First-principles data

scalar-relativistic MP2 predicts that a pair of neutral Ca and Sn atoms in vacuum (lowest electronic state found, relative to the separated-atom limit) (remark: not checked against measurements) has an E_int at R = 0.7 Å of 594.7 eV, an E_int at R = 0.8 Å of 367.1 eV, an E_int at R = 0.9 Å of 239.2 eV, an E_int at R = 1 Å of 161.5 eV, an E_int at R = 1.1 Å of 111.1 eV and an E_int at R = 1.2 Å of 76.38 eV.
scalar-relativistic PBE0 predicts that a pair of neutral Si and Sr atoms in vacuum (lowest electronic state found, relative to the separated-atom limit) (remark: not checked against measurements) has an E_int at R = 1.8 Å of 4.766 eV, an E_int at R = 2 Å of 2.106 eV, an E_int at R = 2.2 Å of 0.497 eV, an E_int at R = 2.4 Å of -0.639 eV and an E_int at R = 2.6 Å of -1.354 eV.
scalar-relativistic PBE0 gives a pair of neutral Ca and Rb atoms in vacuum (lowest electronic state found, relative to the separated-atom limit) (remark: not checked against measurements) an E_int at R = 2 Å of 6.105 eV, an E_int at R = 2.2 Å of 3.746 eV, an E_int at R = 2.4 Å of 2.460 eV, an E_int at R = 2.6 Å of 1.692 eV, an E_int at R = 2.8 Å of 1.183 eV and an E_int at R = 3 Å of 0.833 eV.
scalar-relativistic r2SCAN gives the isolated neutral O–O diatomic system (lowest electronic state found, relative to the separated-atom limit) (remark: not checked against measurements) an E_int at R = 0.8 Å of 13.88 eV, an E_int at R = 0.9 Å of 2.530 eV, an E_int at R = 1 Å of -2.857 eV and an E_int at R = 1.1 Å of -5.076 eV.
scalar-relativistic CCSD(T) predicts that a pair of neutral Sc and Os atoms in vacuum (lowest electronic state found, relative to the separated-atom limit) (remark: not checked against measurements) has an E_int at R = 0.45 Å of 2896.2 eV, an E_int at R = 0.5 Å of 2080.7 eV, an E_int at R = 0.6 Å of 1145.1 eV, an E_int at R = 0.7 Å of 654.3 eV, an E_int at R = 0.8 Å of 376.3 eV and an E_int at R = 0.9 Å of 220.0 eV.
scalar-relativistic MP2 predicts that an isolated pair of neutral Co and Ba atoms (lowest electronic state found, relative to the separate atoms) (remark: not checked against measurements; far from CCSD(T), as second order isn't enough) has an E_int at R = 1.4 Å of 16.62 eV, an E_int at R = 1.5 Å of 7.691 eV, an E_int at R = 1.6 Å of 1.989 eV and an E_int at R = 1.8 Å of -2.511 eV.
scalar-relativistic LDA gives a pair of neutral Sr and Re atoms in vacuum (lowest electronic state found, relative to the separated-atom limit) (remark: not checked against measurements) an E_int at R = 0.35 Å of 9624.4 eV, an E_int at R = 0.4 Å of 6609.6 eV, an E_int at R = 0.45 Å of 4651.4 eV, an E_int at R = 0.5 Å of 3299.0 eV, an E_int at R = 0.6 Å of 1732.7 eV and an E_int at R = 0.7 Å of 986.8 eV.
scalar-relativistic r2SCAN predicts that an isolated pair of neutral Li and Al atoms (lowest electronic state found, relative to the separate atoms) (remark: not checked against measurements) has an E_int at R = 0.05 Å of 8102.2 eV, an E_int at R = 0.07 Å of 5201.9 eV, an E_int at R = 0.1 Å of 3125.2 eV, an E_int at R = 0.125 Å of 2205.5 eV, an E_int at R = 0.15 Å of 1626.0 eV and an E_int at R = 0.2 Å of 972.1 eV.
scalar-relativistic LDA gives a pair of neutral P and Cd atoms in vacuum (lowest electronic state found, relative to the separated-atom limit) (remark: not checked against measurements) an E_int at R = 0.25 Å of 7732.8 eV, an E_int at R = 0.3 Å of 5137.8 eV, an E_int at R = 0.35 Å of 3569.6 eV, an E_int at R = 0.4 Å of 2504.3 eV, an E_int at R = 0.45 Å of 1796.9 eV and an E_int at R = 0.5 Å of 1323.3 eV.
scalar-relativistic CCSD(T) predicts that a pair of neutral Si and Co atoms in vacuum (lowest electronic state found, relative to the separated-atom limit) (remark: not checked against measurements) has an E_int at R = 0.2 Å of 7238.3 eV, an E_int at R = 0.25 Å of 4614.1 eV, an E_int at R = 0.3 Å of 3012.8 eV, an E_int at R = 0.35 Å of 2035.9 eV, an E_int at R = 0.4 Å of 1424.9 eV and an E_int at R = 0.45 Å of 1023.6 eV.
scalar-relativistic LDA gives a pair of neutral H and Re atoms in vacuum (lowest electronic state found, relative to the separated-atom limit) (remark: not checked against measurements; lacks spin-orbit coupling, which matters here) an E_int at R = 0.45 Å of 178.0 eV, an E_int at R = 0.5 Å of 130.6 eV, an E_int at R = 0.6 Å of 72.65 eV, an E_int at R = 0.7 Å of 41.54 eV, an E_int at R = 0.8 Å of 23.87 eV and an E_int at R = 0.9 Å of 13.32 eV.
scalar-relativistic MP2 predicts that a pair of neutral Si and Fe atoms in vacuum (lowest electronic state found, relative to the separated-atom limit) (remark: not checked against measurements) has an E_int at R = 1.1 Å of 30.92 eV and an E_int at R = 2 Å of -1.136 eV.
scalar-relativistic CCSD(T) gives a pair of neutral Tc and I atoms in vacuum (lowest electronic state found, relative to the separated-atom limit) (remark: not checked against measurements) an E_int at R = 1.4 Å of 51.67 eV, an E_int at R = 1.5 Å of 33.64 eV, an E_int at R = 1.6 Å of 21.58 eV, an E_int at R = 1.8 Å of 7.468 eV, an E_int at R = 2 Å of 1.206 eV and an E_int at R = 2.2 Å of -1.427 eV.
scalar-relativistic ωB97M-V predicts that a pair of neutral O and Ru atoms in vacuum (lowest electronic state found, relative to the separated-atom limit) (remark: not checked against measurements) has an E_int at R = 1 Å of 32.42 eV, an E_int at R = 1.1 Å of 16.04 eV, an E_int at R = 1.2 Å of 6.504 eV, an E_int at R = 1.3 Å of 1.095 eV, an E_int at R = 1.4 Å of -2.088 eV and an E_int at R = 1.5 Å of -3.661 eV.
scalar-relativistic PBE0 gives an isolated pair of neutral S and Cr atoms (lowest electronic state found, relative to the separate atoms) (remark: not checked against measurements) an E_int at R = 0.5 Å of 802.8 eV, an E_int at R = 0.6 Å of 473.1 eV, an E_int at R = 0.7 Å of 290.0 eV, an E_int at R = 0.8 Å of 173.7 eV, an E_int at R = 0.9 Å of 103.9 eV and an E_int at R = 1 Å of 64.00 eV.
scalar-relativistic ωB97M-V gives an isolated pair of neutral O and Mg atoms (lowest electronic state found, relative to the separate atoms) (remark: not checked against measurements) an E_int at R = 0.3 Å of 1021.9 eV, an E_int at R = 0.35 Å of 705.5 eV, an E_int at R = 0.4 Å of 495.8 eV, an E_int at R = 0.45 Å of 354.9 eV, an E_int at R = 0.5 Å of 258.9 eV and an E_int at R = 0.6 Å of 145.8 eV.